Calculated properties

TiSn2O6 [C222, #21] / GGA-PBE (remark: doubtful: the cell and its end members may not have kept one structure) / ΔH_mix relative to TiO2 (P6222) and SnO2 (P6222): -18.88 meV atom⁻¹